{"formula": "Ni5Ti", "sg": "Cmmm", "xc": "HSE03", "near-Fermi-level density of states (DOS, window half-width ≈ 0.2 eV) [states/eV per atom]": 0.615}